Calculated properties

amorphous oxide of In and Ga in the atomic ratio 1:2, O atom (bonded to 1 In and 2 Ga; 2.63 Å from the defect) at interstitial H (charge -1; as H on metal; nearest metals Ga at 1.5 Å, In at 2.7 Å, Ga at 2.8 Å, Ga at 3.5 Å and Ga at 3.6 Å) by r2SCAN meta-GGA (remark: such values missed their lab check; a learned potential made the glass; usually not the lowest form at this charge; includes a lasting rearrangement of the glass) -> ¹⁷O quadrupolar coupling constant C_Q 4.77 MHz, EFG asymmetry parameter η 0.51
Si (silicon), complex of Co in an interstitial position and substitutional Zn, charge 0, spin 1/2, about Cs symmetry, nucleus: Si with 4 Si at 2.36 to 2.39 Å and 1 Co at 2.81 Å, 2.81 Å from the atom with the most spin, mean of 2 alike by r2SCAN on HSE06 geometries (remark: the ground state is unsure; may be spin-contaminated) -> integrated spin magnetization in the atom's Voronoi volume -0.008 electrons
clean ZrN(100) slab, etch step CF4(g) → CF3 (on 2 Zr) + F (on 1 Zr) (CF4 breaking its C-F bond), 1.36 nm^2 surface supercell by r2SCAN+rVV10 (remark: its electronic state is in doubt) -> ΔZPE of activation from the adsorbed state -0.09 eV, zero-point correction to the apparent activation barrier, measured from the separated reactants -0.07 eV, ΔZPE of adsorption before reaction 0.02 eV, ZPE(product) − ZPE(separated reactants) -0.10 eV
a-InGaZnO (In:Ga:Zn = 3:1:2), O atom (bonded to 3 In; 2.87 Å from the defect) at an O vacancy with one H 3.6 Å away (charge -1; as H on metal; the missing O was bonded to 3 In and 1 Ga; the metals nearest to the vacant site are Zn at 1.5 Å, Ga at 1.6 Å, In at 2.5 Å, Zn at 2.8 Å and Zn at 3.5 Å) by r2SCAN meta-GGA (remark: such values missed their lab check; a learned potential made the glass; it may ionize in a larger cell; metals trap two of the electrons, and in HSE06 such forms are almost never as stable as charge +1) -> ¹⁷O quadrupolar coupling constant C_Q 4.29 MHz, EFG asymmetry parameter η 0.34
sapphire (aluminum oxide), complex of Cu in an interstitial position and Mg replacing Al, charge +1, spin 1/2, about C1 symmetry, nucleus: Al with 6 O at 1.82 to 1.98 Å and 1 Cu at 2.26 Å, 2.26 Å from the atom with the most spin by r2SCAN on HSE06 geometries (remark: the isotropic part lacks core polarization) -> isotropic component of the aluminum-27 hyperfine interaction -5.30 MHz, ²⁷Al anisotropic hyperfine constant b (A∥ = a + 2b) 0.83 MHz
am-Ga$_{2}$O$_{3}$, O atom (bonded to 3 Ga at 1.86 to 1.98 Å), melt-quench model no. 5, without defects by r2SCAN with semicore states (remark: such values missed their lab check; a learned potential made the glass) -> ¹⁷O quadrupolar coupling constant C_Q 5.35 MHz
GaAl$_{7}$N$_{8}$ [Cm], Li replacing Ga, alloy with an ordered atomic arrangement by HSE06 hybrid DFT -> full width at half maximum of the emission band at room temperature for electron capture at charge -1 0.62 eV
low-k organosilicate glass (SiCOH) with a 1:3 CH3:Si ratio (Si$_{30}$C$_{10}$O$_{55}$H$_{30}$ supercell), reaction Si-CH3 + HBr → Si-Br + CH4 of one molecule with one Si-CH3 bond, mean of representative bonds, n = 3 by r2SCAN+rVV10 (remark: this method missed its lab check on reaction energies; the glass is a bond-switching model) -> reaction energy E$_{rxn}$ (w.r.t. the isolated molecule and bare glass, by-product outgassed, negative if downhill) -0.92 eV
HfO$_{2}$ (hafnia) [Pca2$_{1}$], complex of Sc replacing Hf and C replacing O, charge 0, spin 1/2, on the O site with 3 Hf at a mean 2.10 Å, about C1 symmetry, nucleus: Sc with 6 O at 2.05 to 2.31 Å and 1 C at 2.21 Å, part of the defect, 2.21 Å from the atom with the most spin by DD-PBE0 on HSE06 geometries (remark: transition-metal guests' couplings missed their lab check; this charge is never the stable one; the electron may be partly the host's own) -> isotropic ⁴⁵Sc hyperfine coupling constant A$_{iso}$ 0.43 MHz, axial ⁴⁵Sc HFC parameter b (A$_{∥}$ = A$_{iso}$ + 2b) 4.44 MHz
reaction Ru(MeCp)2* + O* → Ru(cyclo[C(CH2)CHCHCHCH])(MeCp)* + OH* on Ru(0001) precovered with 7.5 O per nm², cell cross-section 1.59 nm^2 by harmonic transition-state theory on optB88-vdW//rev-vdW-DF2 (remark: the same calculation in rev-vdW-DF2 missed its lab check on clean surfaces' barriers; may be too fast, as any rise to the separated fragments isn't counted) -> log10 of the site-normalized forward rate constant in s⁻¹ at unit coverages, 200 °C -1.9, log10 of the site-normalized forward rate constant in s⁻¹ at unit coverages, 300 °C 0.8, log10 of the site-normalized forward rate constant in s⁻¹ at unit coverages, 400 °C 2.7
MoI* → Mo* + I* on Si-terminated Mo$_{5}$Si$_{3}$(110) by harmonic transition-state theory on r2SCAN+rVV10//rev-vdW-DF2 (remark: the same calculation in rev-vdW-DF2 missed its lab check on barriers) -> lg(k$_{fwd}$/s⁻¹) at 200 °C -2.3, lg(k$_{fwd}$/s⁻¹) at 300 °C 0.3, lg(k$_{fwd}$/s⁻¹) at 400 °C 2.2, 300 °C reverse rate constant per site at unit coverages, log10(k/s⁻¹) 6.1
fluorite calcium fluoride, fluorine divacancy, most stable configuration of each charge state by r2SCAN meta-GGA (remark: the supercell may bias an open shell's anisotropy; not checked against measurements) -> lowest principal value of the elastic dipole tensor for q = -1, E$_{F}$ = E$_{VBM}$ (positive = expansive) 4.3 eV, median eigenvalue of P$_{ij}$ for q = -1 and E$_{F}$ = E$_{v}$ (positive = lattice expansion) 4.4 eV, largest principal value of the elastic dipole tensor in charge state -1 with the Fermi level at the VBM (positive for lattice expansion) 5.9 eV
AbbA-BccB-CaaC-AccA-stacked 4-layer InSe, stacking sequence read from the bottom up, capital letters denote anions by rev-vdW-DF2 (remark: not checked against measurements; sensitive to the choice of valence shells) -> areal binding energy per interlayer interface 15.75 meV Å⁻²
shorted capacitor of tetragonal (P4mm) BaTiO3 (001) between Ru(0001) electrodes, 11 cation planes thick, ending in BaO, hcp Ru strained to fit the film, single domain by TASK on r2SCAN+rVV10 geometries (remark: not checked against measurements; an interface reacted) -> electric field across the film thickness (negative when opposing the polarisation) 0.6 MV/cm
AlAs (aluminum arsenide), In$_\text{i}$ diffusion, path: the lowest for long-range travel, charge +1 by r2SCAN meta-GGA (remark: a rival form or path lies close; not checked against measurements) -> lowest principal component of the activation elastic dipole tensor, transition state minus the orientation average of the ground state (positive if the crystal expands) -4.1 eV, intermediate principal component of the activation elastic dipole, saddle point minus orientation-averaged ground state (positive if it expands the crystal) -2.6 eV, maximum eigenvalue of the elastic dipole difference P$_{saddle}$ − ⟨P$_{gs}$⟩, with ⟨ ⟩ the average over orientations (positive = expansive) 5.2 eV
W$_{2}$N (ditungsten nitride) [I4$_{1}$/amd], Si replacing W by r2SCAN meta-GGA -> net Bader charge of silicon 1.05 e, local magnetic moment on Si 0 Bohr magnetons, V$_{rel}$ 0.7 Å^3, d$_{min}$(Si-N) 1.75 Å